| crystal | case | theory | remark | result |
|---|---|---|---|---|
| reaction Ru(Me-amd)2(CO)2* → Ru(CH3NC(CH3)NCH2)(Me-amd)(CO)2* + H* on Ru(0001) precovered with 4.4 C2H5 per nm² | 1.59 nm² cell, Me-amd: N,N'-dimethylacetamidinate | optB88-vdW//rev-vdW-DF2 | the same calculation in rev-vdW-DF2 missed its lab check on clean surfaces' barriers; the layer rearranges into a higher form than its reference, and a lower one may exist; the search may have missed a lower arrangement of the layer; it binds differently on the clean surface | change in transition-state energy from the clean surface, with both energies relative to the gas 2.54 eV |
| thermal ALD of TiSi2 on Si-terminated C49-TiSi2(021) (axes a < c < b) from Ti(N(CH3)2)2Cl2, then SiH4, then H2 | doses: 10 Pa for 2 s then 100 Pa for 10 s then 100 Pa for 10 s, with 5 s purges | a mean-field microkinetic model on rev-vdW-DF2 (worse than guessing on published processes) | this model missed its lab check; growth from the precursor alone may be false; the model has no sink for the precursor's carbon, so any that stays limits growth; some by-products' volatility is assumed; no growth of TiSi2, with solid Si3N4 favoured; that may be false, as this functional puts deposition too far uphill; the precursor alone deposits more if its residues can form a compound | net growth per cycle (GPC) of Si at 300 °C 0.23 atoms/nm²; net growth per cycle (GPC) of Ti at 300 °C 0.12 atoms/nm² |
| cleavage of the In–O bond by aqueous OH⁻ in the In(OH)₂(H₂O)-OIn(OH)₂(H₂O) cluster model of In₂O₃ | 3 further explicit waters, etchant at 1 mol/L, hydrolysis | ωB97M-V/SMD//B3LYP-D4 | this method missed its lab check; the change with temperature is unreliable; the metal has fewer neighbors than in many solids, so may react far more easily than its film; the metal may hold too few waters; ωB97M-V's barriers on metals are below measured ones; forms with a further bridge, which can be much lower, were left out | Gibbs energy of activation at 80 °C taken as the largest increase from the reactants or any preceding minimum 33.2 kJ/mol; base-10 logarithm of the per-bond Eyring rate in s⁻¹ at 80 °C and an etchant concentration of 1 mol L⁻¹ 8.0 |
| O vacancy with 2 N in place of 2 O beside it near the interface of SiO2 on the polar faces of GaN | 0.7 Å into the amorphous SiO2 from interface 1, the Ga face, (0001), of GaN against SiO2 | r2SCAN | one site in one model; one charge is only metastable; involves a charge at which two N have bonded as N2 or its anion; includes a wider rearrangement of the stack; its depth differs with its charge; the same calculation in HSE06 missed its lab check | trap energy ET − EV for the +4/+3 transition, with respect to the GaN valence band -0.36 eV |